Relaxed structures from a DFT study of BN (P63/mmc); layered hexagonal structure, in shear on (0001) along [1-100]

They can include metastable forms, forms that only their symmetry keeps from distorting, and reference structures, such as a clean host or a free molecule. Many lattices were held, and may come from another functional.

The crystal (BN), relaxed in r2SCAN+rVV10 with its shear strain held at 1.4% and its other strains free:
{"group": "C2/m", "cell": {"a": 4.329, "b": 2.499, "c": 6.527, "beta": 90.8}, "sites": [["B", "4i", "1/6", 0.5, 0.25], ["N", "4i", "1/6", 0.5, 0.75]]}

The crystal (BN), relaxed in r2SCAN+rVV10 with its shear strain held at 3.5% and its other strains free:
{"group": "C2/m", "cell": {"a": 4.328, "b": 2.499, "c": 6.537, "beta": 92.0}, "sites": [["B", "4i", 0.1653, 0.5, 0.25], ["N", "4i", 0.1681, 0.5, 0.75]]}

The crystal (BN), relaxed in r2SCAN+rVV10 with its shear strain held at 7% and its other strains free:
{"group": "C2/m", "cell": {"a": 4.328, "b": 2.499, "c": 6.566, "beta": 93.99}, "sites": [["B", "4i", 0.1598, 0.5, 0.7503], ["N", "4i", 0.1736, 0.5, 0.2497]]}

The crystal (BN), relaxed in r2SCAN+rVV10 with its shear strain held at 10.5% and its other strains free:
{"group": "C2/m", "cell": {"a": 4.327, "b": 2.499, "c": 6.606, "beta": 95.95}, "sites": [["B", "4i", 0.1438, 0.5, 0.2512], ["N", "4i", 0.1896, 0.5, 0.7488]]}

The crystal (BN), relaxed in r2SCAN+rVV10 with its shear strain held at 5.25% and its other strains free:
{"group": "C2/m", "cell": {"a": 4.328, "b": 2.499, "c": 6.549, "beta": 93.0}, "sites": [["B", "4i", 0.1631, 0.5, 0.2501], ["N", "4i", 0.1703, 0.5, 0.7499]]}

The crystal (BN), relaxed in r2SCAN+rVV10 with its shear strain held at 6.12% and its other strains free:
{"group": "C2/m", "cell": {"a": 4.328, "b": 2.499, "c": 6.557, "beta": 93.49}, "sites": [["B", "4i", 0.1615, 0.5, 0.2502], ["N", "4i", 0.1718, 0.5, 0.7498]]}

The crystal (BN), relaxed in r2SCAN+rVV10 with its shear strain held at 9.63% and its other strains free:
{"group": "C2/m", "cell": {"a": 4.327, "b": 2.499, "c": 6.596, "beta": 95.47}, "sites": [["B", "4i", 0.1501, 0.5, 0.2508], ["N", "4i", 0.1833, 0.5, 0.7493]]}

The crystal (BN), relaxed in r2SCAN+rVV10 with its shear strain held at 8.24% and its other strains free:
{"group": "C2/m", "cell": {"a": 4.328, "b": 2.499, "c": 6.58, "beta": 94.69}, "sites": [["B", "4i", 0.1549, 0.5, 0.2506], ["N", "4i", 0.1785, 0.5, 0.7494]]}

The crystal (BN), relaxed in r2SCAN+rVV10 with its shear strain held at 8.75% and its other strains free:
{"group": "C2/m", "cell": {"a": 4.328, "b": 2.499, "c": 6.586, "beta": 94.97}, "sites": [["B", "4i", 0.154, 0.5, 0.2506], ["N", "4i", 0.1794, 0.5, 0.7494]]}

The crystal (BN), relaxed in rev-vdW-DF2 with its shear strain held at 1.4% and its other strains free:
{"group": "C2/m", "cell": {"a": 4.349, "b": 2.511, "c": 6.543, "beta": 90.8}, "sites": [["B", "4i", "1/6", 0.5, 0.75], ["N", "4i", "1/6", 0.5, 0.25]]}

The crystal (BN), relaxed in rev-vdW-DF2 with its shear strain held at 3.5% and its other strains free:
{"group": "C2/m", "cell": {"a": 4.349, "b": 2.511, "c": 6.553, "beta": 92.0}, "sites": [["B", "4i", 0.165, 0.5, 0.75], ["N", "4i", 0.1683, 0.5, 0.25]]}

The crystal (BN), relaxed in rev-vdW-DF2 with its shear strain held at 7% and its other strains free:
{"group": "C2/m", "cell": {"a": 4.348, "b": 2.511, "c": 6.581, "beta": 93.99}, "sites": [["B", "4i", 0.1594, 0.5, 0.7502], ["N", "4i", 0.174, 0.5, 0.2498]]}

The crystal (BN), relaxed in rev-vdW-DF2 with its shear strain held at 10.5% and its other strains free:
{"group": "C2/m", "cell": {"a": 4.348, "b": 2.511, "c": 6.622, "beta": 95.95}, "sites": [["B", "4i", 0.1451, 0.5, 0.751], ["N", "4i", 0.1883, 0.5, 0.249]]}

The crystal (BN), relaxed in rev-vdW-DF2 with its shear strain held at 5.25% and its other strains free:
{"group": "C2/m", "cell": {"a": 4.349, "b": 2.511, "c": 6.564, "beta": 93.0}, "sites": [["B", "4i", 0.1628, 0.5, 0.7501], ["N", "4i", 0.1706, 0.5, 0.2499]]}

The crystal (BN), relaxed in rev-vdW-DF2 with its shear strain held at 6.12% and its other strains free:
{"group": "C2/m", "cell": {"a": 4.348, "b": 2.511, "c": 6.572, "beta": 93.49}, "sites": [["B", "4i", 0.1611, 0.5, 0.2502], ["N", "4i", 0.1722, 0.5, 0.7498]]}

The crystal (BN), relaxed in rev-vdW-DF2 with its shear strain held at 9.63% and its other strains free:
{"group": "C2/m", "cell": {"a": 4.348, "b": 2.511, "c": 6.609, "beta": 95.47}, "sites": [["B", "4i", 0.1505, 0.5, 0.7508], ["N", "4i", 0.183, 0.5, 0.2492]]}

The crystal (BN), relaxed in rev-vdW-DF2 with its shear strain held at 9.19% and its other strains free:
{"group": "C2/m", "cell": {"a": 4.348, "b": 2.511, "c": 6.605, "beta": 95.22}, "sites": [["B", "4i", 0.1529, 0.5, 0.7506], ["N", "4i", 0.1805, 0.5, 0.2494]]}

The crystal (BN), relaxed in rev-vdW-DF2 with its shear strain held at 8.75% and its other strains free:
{"group": "C2/m", "cell": {"a": 4.348, "b": 2.511, "c": 6.6, "beta": 94.98}, "sites": [["B", "4i", 0.1546, 0.5, 0.7505], ["N", "4i", 0.1788, 0.5, 0.2495]]}

The crystal (BN), relaxed in optB88-vdW with its shear strain held at 1.4% and its other strains free:
{"group": "C2/m", "cell": {"a": 4.349, "b": 2.511, "c": 6.593, "beta": 90.8}, "sites": [["B", "4i", 0.1663, 0.5, 0.25], ["N", "4i", 0.167, 0.5, 0.75]]}

The crystal (BN), relaxed in optB88-vdW with its shear strain held at 3.5% and its other strains free:
{"group": "C2/m", "cell": {"a": 4.349, "b": 2.511, "c": 6.598, "beta": 92.0}, "sites": [["B", "4i", 0.165, 0.5, 0.25], ["N", "4i", 0.1684, 0.5, 0.75]]}

The crystal (BN), relaxed in optB88-vdW with its shear strain held at 7% and its other strains free:
{"group": "C2/m", "cell": {"a": 4.349, "b": 2.511, "c": 6.628, "beta": 93.99}, "sites": [["B", "4i", 0.1595, 0.5, 0.2503], ["N", "4i", 0.1738, 0.5, 0.7498]]}

The crystal (BN), relaxed in optB88-vdW with its shear strain held at 10.5% and its other strains free:
{"group": "C2/m", "cell": {"a": 4.348, "b": 2.511, "c": 6.666, "beta": 95.96}, "sites": [["B", "4i", 0.1457, 0.5, 0.251], ["N", "4i", 0.1877, 0.5, 0.7491]]}

The crystal (BN), relaxed in optB88-vdW with its shear strain held at 14% and its other strains free:
{"group": "C2/m", "cell": {"a": 4.348, "b": 2.511, "c": 6.7, "beta": 97.92}, "sites": [["B", "4i", 0.114, 0.5, 0.2515], ["N", "4i", 0.2195, 0.5, 0.7485]]}

The crystal (BN), relaxed in optB88-vdW with its shear strain held at 5.25% and its other strains free:
{"group": "C2/m", "cell": {"a": 4.349, "b": 2.511, "c": 6.61, "beta": 93.0}, "sites": [["B", "4i", 0.1627, 0.5, 0.2501], ["N", "4i", 0.1707, 0.5, 0.7499]]}

The crystal (BN), relaxed in optB88-vdW with its shear strain held at 6.12% and its other strains free:
{"group": "C2/m", "cell": {"a": 4.349, "b": 2.511, "c": 6.618, "beta": 93.49}, "sites": [["B", "4i", 0.161, 0.5, 0.2502], ["N", "4i", 0.1723, 0.5, 0.7498]]}

The crystal (BN), relaxed in optB88-vdW with its shear strain held at 9.63% and its other strains free:
{"group": "C2/m", "cell": {"a": 4.348, "b": 2.511, "c": 6.655, "beta": 95.47}, "sites": [["B", "4i", 0.151, 0.5, 0.2507], ["N", "4i", 0.1824, 0.5, 0.7494]]}

The crystal (BN), relaxed in optB88-vdW with its shear strain held at 9.19% and its other strains free:
{"group": "C2/m", "cell": {"a": 4.349, "b": 2.511, "c": 6.649, "beta": 95.23}, "sites": [["B", "4i", 0.154, 0.5, 0.2505], ["N", "4i", 0.1794, 0.5, 0.7495]]}

The crystal (BN), relaxed in optB88-vdW with its shear strain held at 8.75% and its other strains free:
{"group": "C2/m", "cell": {"a": 4.349, "b": 2.511, "c": 6.644, "beta": 94.98}, "sites": [["B", "4i", 0.1556, 0.5, 0.2504], ["N", "4i", 0.1778, 0.5, 0.7496]]}
